| crystal | space group | system | method | remark | result | experiment |
|---|---|---|---|---|---|---|
| BaCo2Sb2 | I4/mmm, No. 139 | - | PET-OMat-S (machine-learned potential) | - | wavenumber of the lowest-lying optical phonon at the Brillouin zone centre (negative if imaginary) 61.08 cm-1 | - |
| Cd4HgSeTe4 | I-4, No. 82 | uniaxially strained by -1.2% along [110] | PET-MAD-S 1.6 (machine-learned potential) | without LO-TO splitting | highest-frequency Γ mode without LO–TO splitting 166 cm-1 | - |
| cubic strontium titanate | Pm-3m, No. 221 | under +2.25% shear between [110] and [001] | HSE06+BSE | - | n(589 nm) with excitonic effects 2.524 | unstrained SrTiO3 (Pm-3m): refractive index = 2.41 (visible light) |
| WTa2Mo3 | Cmm2 | - | LDA | - | density of states within about 0.2 eV of the Fermi energy 0.550 states/eV per atom | - |
| In2Al2P3Sb | Amm2, No. 38 | - | PET-OMat-S (machine-learned potential) | - | elastic-constant Debye temperature T_D 317.2 K | - |
| Sn2SeS3 | R-3m, No. 166 | (0001) plane strained biaxially by +2.4%, remaining dimensions unchanged | MACE-MPA-0 (machine-learned potential) | - | elastic strain energy 7.662 meV atom⁻¹; average of the two in-plane principal stresses (tension taken as positive) 1.934 GPa | - |
| TaRu5 | P-62m, No. 189 | - | PET-OMAD-S (machine-learned potential) | - | wavenumber of the lowest-lying optical phonon at the Brillouin zone centre (negative if imaginary) 140.7 cm-1 | - |
| ZrNb2C | Cmmm, No. 65 | - | r²SCAN+SOC | - | density of states within about 0.2 eV of the Fermi energy 0.555 states/eV per atom; Fermi velocity averaged over the Fermi surface 3.483 10⁵ m/s | - |
| BiSbS3 | Pmn21, No. 31 | - | rVV10 | without LO-TO splitting | highest-frequency Γ mode without LO–TO splitting 296 cm-1 | - |
| Hf3ZrGe4Sb4 | I4mm | at 4 GPa | r²SCAN+SOC | - | mean atomic volume 20.1 A^3/atom | - |
| K4Ta3NbO12 | Im-3m | - | r²SCAN+D3(BJ) | doubtful | directionally averaged hole effective mass (harmonic mean) 1.467 m₀ | - |
| LuNbAl4 | F-43m, No. 216 | - | MACE-MPA-0 (machine-learned potential) | - | longitudinal wave speed c_L in a polycrystal 6.439 km s⁻¹; polycrystalline transverse sound velocity 3.790 km s⁻¹; elastic-constant Debye temperature T_D 481.9 K | - |
| SrCaZn | P4/nmm | - | PET-MAD-S 1.6 (machine-learned potential) | - | mean atomic volume 34.2 A^3/atom | - |
| Y6MoO12 | R-3 | -3% uniaxial strain along [11-20] | PBEsol | - | wavenumber of the lowest-lying optical phonon at the Brillouin zone centre (negative if imaginary) 105.5 cm-1; orientationally averaged electronic relative permittivity ε_r,∞ 4.921; orientationally averaged refractive index in the long-wavelength limit 2.218 | - |
| CuAgMnSiTe4 | I-4, No. 82 | - | HISS | - | net magnetization 0.62 μ_B/atom | - |
| CuFePtNi3 | P4mm | - | r²SCAN | - | density of states within about 0.4 eV of the Fermi energy 0.891 states/eV per atom; DOS spin polarization near E_F -61.55 %; highest Γ-point phonon frequency of the simulation cell 282.6 cm-1; maximum spin magnetic moment on a single atom 3.148 μ_B | - |
| Cs2PbZn2S4 | C2/m, No. 12 | - | PBEsol | without LO-TO splitting | highest-frequency Γ mode without LO–TO splitting 314 cm-1 | - |
| NiSn4 | I4/mmm | - | HSE06 | without LO-TO splitting | highest-frequency Γ mode without LO–TO splitting 169 cm-1 | - |
| Mg2Cd2Hg2TeS5 | C2, No. 5 | uniaxially strained by -1.5% along [010] | r²SCAN | - | mean atomic volume 26.1 A^3/atom | - |
| RbKAlF5 | Pmmm, No. 47 | under +4.5% shear between [010] and [100] | WC | - | computed energy band gap 6.58 eV | - |
| LaAg4In2 | I4/mmm, No. 139 | - | PET-MAD-S 1.6 (machine-learned potential) | - | Hill-averaged shear modulus G_H 26.53 GPa; E_VRH 70.63 GPa; C11 123.9 GPa; C12 52.65 GPa; C13 37.42 GPa; C33 124.9 GPa | - |
| Lu4N3 | I4/mmm | - | PBEsol | - | incompressibility 149 GPa | - |
| Mn2AlIn | P4/mmm, No. 123 | - | MACE-MPA-0 (machine-learned potential) | doubtful: it relaxed to a cell whose proportions differ from the given one's by over 8% | mean atomic volume 15.4 A^3/atom | - |
| RbScTe2 | R-3m, No. 166 | - | PBEsol | - | mean atomic volume 32.8 A^3/atom | - |
| MgHgZnSe3 | Pmm2 | - | r²SCAN | - | crystallographic density D_x 5.600 g/cm³; average distance from each atom to its closest neighbor 2.537 Å; unit-cell parameter a 4.176 Å; lattice parameter b 4.183 Å; c lattice constant 17.90 Å; ⟨d⟩ from the Se site to its 4 NNs 2.570 Å | - |
| hcp Ag | P63/mmc | +2% biaxial strain in the (11-20) plane | r²SCAN | - | density of states within about 0.2 eV of the Fermi energy 0.266 states/eV per atom; Fermi velocity averaged over the Fermi surface 14.44 10⁵ m/s; elastic strain energy 6.506 meV atom⁻¹; average of the two in-plane principal stresses (tension taken as positive) 3.234 GPa | - |
| IrO2 | P42/mnm | -1.5% uniaxial strain along [001] | SevenNet-0 (machine-learned potential) | - | elastic strain energy 1.691 meV atom⁻¹; uniaxial normal stress (compression negative) -3.326 GPa | - |
| Ba2SrW2O9 | R-3m | - | SCAN0 | - | computed direct band gap 5.146 eV | - |
| MoMnAl | I4mm | - | r²SCAN | - | wavenumber of the lowest-lying optical phonon at the Brillouin zone centre (negative if imaginary) 240.0 cm-1 | - |
| ScPb2TaO6 | Amm2, No. 38 | - | RS-DDH | - | computed direct band gap 4.201 eV | - |
| RbScF2Br2 | P4/mmm, No. 123 | - | r²SCAN+D3(BJ) | - | orientationally averaged electronic relative permittivity ε_r,∞ 2.847; orientationally averaged refractive index in the long-wavelength limit 1.687; birefringence Δn (n_e − n_o) 0.186 | - |
| Na2PbGeSe4 | Cm, No. 8 | (010) plane strained biaxially by +2.25%, remaining dimensions unchanged | LC-ωPBE | - | computed energy band gap 6.88 eV | - |